Computed values

We ran r2SCAN, from the optical spectrum on La4Sn2O (I4/mmm) and found that its plasma frequency of the conduction electrons is 2.18 eV.